Simulation summary

lutetium copper arsenide (LuCuAs2) [P4/nmm], (100) surface plane, 9.5-Å-thick slab; DFT-r2SCAN; D(E) averaged from about 0.2 eV below to about 0.2 eV above E_F: 0.322 states/eV per atom
zirconium antimonide (Zr2Sb) [I4/mmm], neutral Sb-site vacancy, 30-atom host supercell, Zr-rich regime; DFT (LDA) (remark: doubtful: it includes the strain energy of another functional's geometry); energy of formation: 2.7 eV
InAl2P2Sb [Imm2], (100) surface, 12.3 Å film; r2SCAN+D3(BJ)-ATM; ionisation energy: 5.1 eV
nickel copper fluoride (NiCuF6) [R-3], (11-20) surface plane, 9.7-Å-thick slab; HSEsol (remark: doubtful: the run may have ended in a false, metastable or unconverged electronic or spin state); net magnetic moment μ: 0.4 μB per atom
Pb2Sn2HgS5 [Cm], (010) surface, 8.3 Å film; DFT-HSE06; ionisation energy: 5.0 eV
O3Po2S [Pn-3m]; DFT-r2SCAN (remark: doubtful: the cell and its end members may not have kept one structure); mixing enthalpy with respect to Fm-3m PoO2 and Fm-3m PoS2: 396.0 meV atom⁻¹
CoCrGa2Ir2Ti2 [P-4m2], Cu atom occupying a Cr lattice site, substituted fraction x = 1/4; DFT-r2SCAN (remark: doubtful); net μ_spin per cell: 14.07 Bohr magnetons
Ti-Au-Al compound TiAu2Al [Fm-3m], (110) surface plane, 11.3-Å-thick slab; DFT (LDA) (remark: doubtful: it includes the strain energy of another functional's geometry); surface formation energy: 1.6 J m-2
hexagonal BaBr2 [P-62m]; DFT-r2SCAN; calculated direct gap E_g,dir: 4.358 eV
lithium barium phosphide (LiBaP) [P63/mmc], (11-20) surface plane, 6.7-Å-thick slab; HSEsol; calculated direct gap E_g,dir: 0.845 eV
Ta-Co compound TaCo3 [I4/mmm], Mo atom occupying a Ta lattice site, dopant: Mo, 20%; DFT-HSE06; D(E) averaged from about 0.4 eV below to about 0.4 eV above E_F: 0.387 states/eV per atom; spin polarization P close to the Fermi level: -29.20 %; net μ_spin per cell: 17.89 Bohr magnetons; maximum site-projected spin moment: 1.787 Bohr magnetons
gold indium telluride (AuInTe2) [I-42m]; MACE-MPA-0+D3(BJ) (machine-learned potential); average volume per atom: 33 Å3/atom